{"compound": "4H-SiC", "system": "F incorporated on the C sublattice, at the h site of C, total magnetic moment 1 μ_B for q = 0 and 0 μ_B for q = -1, metastable configuration for q = 0", "method": "DD-r2SCAN", "remark": "such values missed their lab check", "relaxation energy (charge 0, from the geometry of charge -1) [eV]": 0.56, "Huang Rhys factor (charge 0, from the geometry of charge -1)": 9.4, "effective phonon energy (charge 0, along the 0/-1 configuration coordinate) [meV]": 54, "relaxation energy (charge -1, from the geometry of charge 0) [eV]": 0.43, "Huang Rhys factor (charge -1, from the geometry of charge 0)": 6.8, "effective phonon energy (charge -1, along the 0/-1 configuration coordinate) [meV]": 57}